Calculated properties

1. niobium nickel silicide NbNi2Si2 (space group I4/mmm): DFT-LDA D(E) averaged from about 0.2 eV below to about 0.2 eV above E_F 0.573 states/eV per atom
2. yttrium hafnium nitride Y4HfN5 (space group I4/m), (110) face, 5.3-Å-thick slab: DFT (r2SCAN) D(E) averaged from about 0.2 eV below to about 0.2 eV above E_F 0.287 states/eV per atom
3. Ta8Ru (space group I4/mmm): r2SCAN+SOC D(E) averaged from about 0.2 eV below to about 0.2 eV above E_F 0.928 states/eV per atom
4. ordered Si0.5Sn0.5 (space group Pmna): r2SCAN+rVV10 D(E) averaged from about 0.2 eV below to about 0.2 eV above E_F 0.075 states/eV per atom
5. vanadium tungsten silicide VW2Si6 (space group I4/mmm), (110) face, 6.7-Å-thick slab: hybrid DFT (HSE06) D(E) averaged from about 0.2 eV below to about 0.2 eV above E_F 0.495 states/eV per atom
6. Ba2SnBi2 intermetallic (space group P4/mbm): DFT (PBEsol) (remark: doubtful) D(E) averaged from about 0.2 eV below to about 0.2 eV above E_F 0.515 states/eV per atom
7. CrCoB (space group Fmmm): DFT-LDA D(E) averaged from about 0.2 eV below to about 0.2 eV above E_F 0.794 states/eV per atom, spin polarisation near the Fermi level -6.27 %, highest spin moment of any atom 0.895 Bohr magnetons
8. LaPdGe2Si (space group I4mm), (100) surface, 11.1 Å film: r2SCAN+D3(BJ)-ATM D(E) averaged from about 0.2 eV below to about 0.2 eV above E_F 0.380 states/eV per atom
9. Sr2Ag2Ga intermetallic (space group C2/c), (100) face, 5.0-Å-thick slab: DFT (PBEsol) D(E) averaged from about 0.2 eV below to about 0.2 eV above E_F 0.736 states/eV per atom
10. FeB4 (iron tetraboride) (space group P63/mmc), (10-10) face, 9.9-Å-thick slab: BEEF-vdW D(E) averaged from about 0.2 eV below to about 0.2 eV above E_F 0.350 states/eV per atom, spin polarisation near the Fermi level -7.60 %, highest spin moment of any atom 1.514 Bohr magnetons
11. Rh2AgZn3 (space group P4/mmm), (110) surface, 8.6 Å film: DFT (PBEsol) D(E) averaged from about 0.2 eV below to about 0.2 eV above E_F 0.438 states/eV per atom
12. Pd6AgZn2 intermetallic (space group Fmmm), (001) face, 12.0-Å-thick slab: DFT (PBEsol) D(E) averaged from about 0.2 eV below to about 0.2 eV above E_F 0.651 states/eV per atom
13. ordered W0.5Mo0.5Si0.5Ge1.5 (space group Cm), (010) face, 9.8-Å-thick slab: vdW-DF3-opt2 D(E) averaged from about 0.2 eV below to about 0.2 eV above E_F 0.560 states/eV per atom
14. Ru4Ni3 intermetallic, thin film exposing the (100) face, slab thickness ca. 8 Å, Miller indices {221} in the underlying cubic lattice, Fe substitution at the outermost Ru positions: DFT (r2SCAN) D(E) averaged from about 0.2 eV below to about 0.2 eV above E_F 1.072 states/eV per atom, spin polarisation near the Fermi level -2.28 %, highest spin moment of any atom 3.206 Bohr magnetons
15. MnNi3 intermetallic (space group I4/mmm), (100) face, 3.5-Å-thick slab: vdW-DF2 (remark: not the ground state) D(E) averaged from about 0.2 eV below to about 0.2 eV above E_F 1.218 states/eV per atom, spin polarisation near the Fermi level -63.60 %, highest spin moment of any atom 3.968 Bohr magnetons
16. Y2C (diyttrium carbide) (space group Fd-3m), (001) face, 7.7-Å-thick slab: DFT-LDA D(E) averaged from about 0.2 eV below to about 0.2 eV above E_F 0.797 states/eV per atom
17. Ta3NbMn2 (space group P4/mmm): OFR2 D(E) averaged from about 0.2 eV below to about 0.2 eV above E_F 0.531 states/eV per atom
18. TaMo intermetallic, thin film exposing the (001) face, thickness ≈ 11 Å, indexed as {110} in the underlying cubic cell: DFT-LDA D(E) averaged from about 0.2 eV below to about 0.2 eV above E_F 0.763 states/eV per atom
19. W6Ag intermetallic (space group R-3), (10-10) face, 3.4-Å-thick slab: HISS D(E) averaged from about 0.2 eV below to about 0.2 eV above E_F 0.673 states/eV per atom
20. ZrPtIn intermetallic (space group F-43m), (110) face, 6.7-Å-thick slab: hybrid DFT (HSE06) D(E) averaged from about 0.2 eV below to about 0.2 eV above E_F 0.850 states/eV per atom
21. Hf5Zn3 (space group P4/mmm): N12 D(E) averaged from about 0.2 eV below to about 0.2 eV above E_F 0.656 states/eV per atom
22. Y3IrO (space group Cmcm), (100) surface, 3.7 Å film: hybrid DFT (HSE06) (remark: doubtful) D(E) averaged from about 0.2 eV below to about 0.2 eV above E_F 0.622 states/eV per atom
23. Mg2La3In intermetallic (space group P4/mmm), (101) face, 14.8-Å-thick slab: MS-B86bl D(E) averaged from about 0.2 eV below to about 0.2 eV above E_F 1.063 states/eV per atom
24. niobium boride Nb3B4 (space group Immm), (010) face, 8.2-Å-thick slab: hybrid DFT (HSE06) D(E) averaged from about 0.2 eV below to about 0.2 eV above E_F 0.391 states/eV per atom
25. hafnium rhodium arsenide HfRhAs (space group P-62m), (10-10) face, 17.2-Å-thick slab: r2SCAN+D3(BJ)-ATM D(E) averaged from about 0.2 eV below to about 0.2 eV above E_F 0.482 states/eV per atom
26. Th2Pd2In (space group P4/mbm), (100) surface, 15.6 Å film: hybrid DFT (HSE06) D(E) averaged from about 0.2 eV below to about 0.2 eV above E_F 0.661 states/eV per atom
27. RuRh4Al5 intermetallic (space group P4/mmm), (110) face, 6.3-Å-thick slab: BEEF-vdW D(E) averaged from about 0.2 eV below to about 0.2 eV above E_F 0.531 states/eV per atom
28. NbPd2 intermetallic (space group I4/mmm): SCAN+rVV10 D(E) averaged from about 0.2 eV below to about 0.2 eV above E_F 0.512 states/eV per atom, average v_F 4.184 10⁵ m/s
29. Au2CNV4 (space group P-3m1), (10-10) face, 5.0-Å-thick slab: PBEsol+SOC D(E) averaged from about 0.2 eV below to about 0.2 eV above E_F 0.862 states/eV per atom, highest spin moment of any atom 1.542 Bohr magnetons, magnitude of the largest atomic orbital magnetic moment 0.025 Bohr magnetons
30. V3Al intermetallic (space group P4/mmm), (110) face, 8.6-Å-thick slab: SOGGA D(E) averaged from about 0.2 eV below to about 0.2 eV above E_F 1.082 states/eV per atom
31. ZrRh2 intermetallic, thin film exposing the (100) face, around 11 angstroms thick, outermost rhodium swapped out for platinum: DFT (r2SCAN) D(E) averaged from about 0.2 eV below to about 0.2 eV above E_F 0.722 states/eV per atom
32. zirconium cobalt germanide ZrCoGe (space group Pnma), (001) face, 7.1-Å-thick slab: hybrid DFT (HSE06) D(E) averaged from about 0.2 eV below to about 0.2 eV above E_F 0.619 states/eV per atom